Computed values

Compound; Space group; Functional; Result
half-Heusler YNiSb; -; DFT-r2SCAN; "density 7.05 g/cm3; energy above the lowest-energy combination of other phases -57 meV/atom; E_coh 4.76 eV/atom"
tetragonal cesium cadmium phosphide CsCd4P3; P4/mmm; r²SCAN+rVV10; "density 5.46 g/cm3; energy above the lowest-energy combination of other phases 4 meV/atom; E_coh 2.38 eV/atom"
monoclinic vanadium tungsten oxide V2WO8; Cm; DFT-r2SCAN; "density 4.81 g/cm3; E_coh 6.03 eV/atom"
CaLaCuO4; I4mm; DFT-r2SCAN; "density 5.82 g/cm3; E_coh 5.54 eV/atom"
monoclinic calcium aluminum fluoride Ca2AlF7; C2/m; r²SCAN+rVV10; "density 3.15 g/cm3; energy above the lowest-energy combination of other phases 34 meV/atom; E_coh 5.54 eV/atom"
orthorhombic rubidium nickel sulfide RbNi3S3; Fmmm; DFT-PBE; "density 4.02 g/cm3; energy above the lowest-energy combination of other phases 64 meV/atom; E_coh 4.01 eV/atom; electronic density of states at the Fermi level N(EF) 1.10 per eV per atom"
tetragonal magnesium copper arsenide Mg4Cu3As4; P-42m; DFT-r2SCAN; "density 5.12 g/cm3; E_coh 3.19 eV/atom; electronic density of states at the Fermi level N(EF) 0.36 per eV per atom"
monoclinic intermetallic Nb2Sn5; C2/m; r²SCAN+rVV10; "density 8.07 g/cm3; energy above the lowest-energy combination of other phases 51 meV/atom; E_coh 4.50 eV/atom; electronic density of states at the Fermi level N(EF) 0.55 per eV per atom"